[HSE] AlPtTa [Imma]: formation energy = -0.81 eV/atom
[GGA-PBEsol] La2GaSn [Amm2]: formation energy = -0.72 eV/atom
[r²SCAN] WMoC2 [P-6]: formation energy = 0.05 eV/atom
[r2SCAN+D3(BJ)] Sn2ZrS5Se [P3m1]: formation energy = -0.99 eV/atom
[HSE] Al3Zn2Ba [P6/mmm] (remark: doubtful: it includes the strain energy of another functional's geometry): formation energy = -0.21 eV/atom
[N12] Zr2CuAs3 [P-4m2]: formation energy = -0.76 eV/atom
[AM05] Fe2SnPb [Imm2] (remark: doubtful: it includes the strain energy of another functional's geometry): formation energy = 0.18 eV/atom
[GGA-PBEsol] Al3BP3Sb [Amm2]: formation energy = -0.28 eV/atom